| Formula | Space group | Case | Method | Remark | Result | observed |
|---|---|---|---|---|---|---|
| RuCo2Ni3Al6 | I4mm | neutral Co-on-Ni antisite (site 3 of 3), 24-atom cell | HISS | - | density of electronic states g(E) within roughly 0.4 eV on either side of the Fermi level 0.183 states/eV per atom; spin polarization around the Fermi energy -5.34 %; total magnetization of the cell 6.099 μB; maximum local spin moment 1.536 μB | - |
| hexagonal Ag₆Sr₂Ba | P6/mmm | - | HISS | - | density of electronic states g(E) within roughly 0.2 eV on either side of the Fermi level 0.325 states/eV per atom | - |
| GaAl5As5Sb | Pm | neutral As vacancy (site 4 of 5), 48-atom cell, from the pure elements | hybrid DFT (HSE06) | doubtful: it includes the strain energy of another functional's geometry | defect formation energy 4.58 eV | - |
| triclinic In₃YLa₂Se₅S | P1 | - | DFT-PBEsol | - | E_f -1.32 eV/atom | - |
| orthorhombic Sc₄PS₂ | Cmcm | - | DFT-PBEsol | - | E_f -1.64 eV/atom | - |
| orthorhombic InPd₂Ni₂Gd | Imm2 | - | DFT-PBEsol | - | average nearest-neighbor distance around Pd (CN = 6) 2.591 Å | - |
| orthorhombic Ni₄Yb₂AsP₃ | Amm2 | - | MACE-MPA-0 (machine-learned potential) | - | E_f -0.92 eV/atom | - |
| tetragonal HfCo₂Si₂ | I4/mmm | substitutional Re on the Si site (Re_{Si}), 1/10 substitution | DFT (r2SCAN) | - | lattice parameter a 3.715 Å; c-axis lattice parameter 9.685 Å; average distance from the dopant site to its 5 nearest neighbors 2.340 Å; relative change in mean atomic volume 2.312 % | - |
| Ag4SnSiS2Te4 | Cm | - | hybrid DFT (HSE06) | - | average nearest-neighbor distance around Sn (CN = 4) 2.629 Å; average nearest-neighbor distance around Si (CN = 4) 2.347 Å | - |
| Au5Sn | R32 | Ni substituting for Sn, 1 in 4 | DFT (LDA) | - | density of electronic states g(E) within roughly 0.4 eV on either side of the Fermi level 0.418 states/eV per atom | - |
| wurtzite-stannite CdCu₂SiS₄ | - | substitutional Co on the Si site (Co_{Si}), 1/4 substitution | HSE03 | - | calculated max. energy gap near EF 1.744 eV; calculated ε(lowest unoccupied) − ε(highest occupied) 0.000 eV; total magnetization of the cell 1 μB; maximum local spin moment 2.216 μB | undoped CdCu2SiS4 (orthorhombic, Pmn21): band gap = 2.45 eV |
| SnGeO4 | C2/m | - | SevenNet-0+D3(BJ) (machine-learned potential) | - | E_f -1.66 eV/atom | - |
| Ba3Mg2Cu2Sb4 | P-3m1 | P substituting for Sb (4-fold site), 1 in 16 | r2SCAN+D3(BJ)-ATM | - | energy of substitution -0.32 eV | - |
| orthorhombic Hg₂CdTe₃ | Pmm2 | substitutional Se on the Te site (Se_{Te}) (site 2 of 4), 1/12 substitution | hybrid DFT (HSE06) | - | energy of substitution 0.02 eV | - |
| monoclinic Bi₃Sc₆SbTe₂ | C2 | - | MACE-MPA-0 (machine-learned potential) | - | Hill-averaged shear modulus GH 36.73 GPa; aggregate Young's modulus Y (VRH) 91.52 GPa; maximum phonon frequency at Γ (simulation cell) 196.3 1/cm; energy relative to the composition-weighted average of Sc₃Sb₂Te and Sc₃Bi₂Te in their C2/c forms 0.955 meV/atom; ν (Hill average) 0.246; longitudinal sound velocity vl (polycrystalline) 4.048 km s⁻¹ | - |
| triclinic Cu₄Pt₇(0 1 0) | P1̄ | 9.2 Å slab | PET-OMAD-S (machine-learned potential) | - | surface formation energy 2.01 J m-2 | - |
| Ni3Si | Pm-3m | Pd substituting for Si, 1 in 8 | DFT (LDA) | - | density of electronic states g(E) within roughly 0.4 eV on either side of the Fermi level 0.962 states/eV per atom; total magnetization of the cell 0.009 μB; maximum local spin moment 0.000 μB | - |
| Pt3S2Te2Se2 | - | sheet | PET-MAD-S 1.6 (machine-learned potential) | - | ΔE_mix vs. isostructural 2D Pt₃S₂Se₄ and 2D Pt₃S₂Te₄ 4.413 meV/atom | - |
| tetragonal Au₂MgCa | P4/mmm | - | DFT-PBEsol | - | elastic constant C13 59.08 GPa; elastic constant C33 115.5 GPa; elastic constant C44 35.31 GPa; ν (Hill average) 0.321; longitudinal sound velocity vl (polycrystalline) 3.428 km s⁻¹; transverse acoustic velocity vT in polycrystalline form 1.761 km s⁻¹ | - |
| kesterite Cu2ZnGeS4 | I-4 | Ru substituting for Zn, 1 in 4 | hybrid DFT (HSE06) | - | total magnetization of the cell 2 μB; maximum local spin moment 1.386 μB | - |
| monoclinic Al₂S₂Se | C2/m | 2D sheet, 4-layer-thick film | MGGAC | - | ionisation energy 6.62 eV | - |
| GaAl3Sb4 | Cc | neutral Sb vacancy (site 4 of 4), 32-atom cell | optB86b-vdW | - | calculated ε(lowest unoccupied) − ε(highest occupied) 0.000 eV | - |
| tetragonal ScAsTe | P4/nmm | neutral antisite As on the Sc sublattice (As_{Sc}), cell size N_atoms = 24 | hybrid DFT (HSE06) | doubtful | density of electronic states g(E) within roughly 0.4 eV on either side of the Fermi level 0.225 states/eV per atom | - |
| orthorhombic In₂SnGeP₄ | Fmm2 | neutral missing P atom (v_{P}) (site 1 of 2), cell size N_atoms = 32 | r2SCAN+D3(BJ)-ATM | - | density of electronic states g(E) within roughly 0.4 eV on either side of the Fermi level 0.136 states/eV per atom | - |
| rhombohedral Pd₃Pt₃Rh(101̄1) | R3̄ | 11.4 Å slab | DFT (r2SCAN) | - | E_vac − EF 5.36 eV | - |
| rhombohedral CaUO₄ | - | neutral F at an interstitial site (Fᵢ), 24-atom supercell, elemental reference states | SevenNet-l3i5 (machine-learned potential) | - | defect formation energy -0.45 eV | - |
| Zr3Ti2NbNi9 | Cm | - | DFT (r2SCAN) | - | calculated density 7.890 g cm⁻³; mean NN distance 2.499 Å; lattice parameter a 8.448 Å; unit cell dimension b 11.19 Å; c-axis lattice parameter 6.041 Å; ∠(a, c) of the conventional cell 133.1 ° | - |
| trigonal carborundum | P3m1 | substitutional O on the C site (O_{C}) (site 1 of 5), 1/35 substitution | AM05 | doubtful | calculated ε(lowest unoccupied) − ε(highest occupied) 0.317 eV | - |
| monoclinic Al₂GaInN₄(0 1 0) | C2/m | 6.0 Å slab | hybrid DFT (HSE06) | - | calculated minimum direct band gap 0.642 eV | - |
| monoclinic NiLa₂GeO₆ | C2/m | - | hybrid DFT (HSE06) | not the ground state | calculated max. energy gap near EF 4.373 eV; calculated ε(lowest unoccupied) − ε(highest occupied) 4.373 eV; maximum local spin moment 1.740 μB | - |
| monoclinic MoVSb₄ | Cm | substitutional Nb on the Mo site (Nb_{Mo}), 1/6 substitution | hybrid DFT (HSE06) | - | energy of substitution -0.99 eV | - |
| rhombohedral GaNiRu₂Sc₄ | R3̄m | neutral missing Ga atom (v_{Ga}), 32-atom supercell, elemental reference states | DFT (LDA) | doubtful: it includes the strain energy of another functional's geometry | defect formation energy 1.93 eV | - |